Simulation summary

monoclinic P21/c HfO$_2$ doped with 6.25% Ti on the cation sites, in-plane cell vectors of the polar phase's (001) plane scaled by +2% biaxial strain, own orientation of lowest energy, one special quasi-random Hf$_{30}$Ti$_2$O$_{64}$ cell
functional: r²SCAN+rVV10
average length of bonds to Ti: 1.999 angstrom